First-principles data

Q: What does r2SCAN + T-matrix and Boltzmann transport give for a F interstitial (F_i) in 4H-silicon carbide (4H host, 1×10²⁰ defects per cm³ in charge state -1, single-mode RTA at 300 K, scattering by free electrons and holes omitted) (remark: this method missed its lab check on dopants that give free carriers; the defect's scattering is probably a little low)?
A: The phonon frequency at 50% cumulative lattice thermal conductivity is 4.0 THz and the MFP below which phonons contribute 50% of the lattice thermal conductivity is 930 nm.

Task: estimate the PBEsol (partly with r2SCAN force constants) + T-matrix and Boltzmann transport result for an As-for-P substitution (As_P) in zinc blende aluminum phosphide (neutral defects, 1 × 10²⁰ cm⁻³, 300 K, RTA) (remark: the same calculation in r2SCAN missed its lab check).
Answer: phonon frequency at 50% cumulative lattice thermal conductivity 2.2 THz and MFP below which phonons contribute 50% of the lattice thermal conductivity 220 nm

Q: What does r2SCAN + T-matrix and Boltzmann transport give for a Cl-for-P substitution (Cl_P) in zinc blende boron phosphide in F-43m (+2 charge state, 1 × 10²⁰ defects per cm³, at 300 K within the relaxation time approximation, excluding scattering by free carriers) (remark: this method missed its lab check on dopants that give free carriers)?
A: The phonon frequency at 50% cumulative lattice thermal conductivity is 3.4 THz and the MFP below which phonons contribute 50% of the lattice thermal conductivity is 210 nm.

Q: What does PBEsol (partly with r2SCAN force constants) + T-matrix and Boltzmann transport give for a Mg-for-Zn substitution (Mg_Zn) in zinc blende ZnSe in F-43m (neutral defects, 1 × 10²⁰ cm⁻³, 300 K, RTA) (remark: the same calculation in r2SCAN missed its lab check)?
A: The phonon frequency at 50% cumulative lattice thermal conductivity is 1.2 THz and the MFP below which phonons contribute 50% of the lattice thermal conductivity is 180 nm.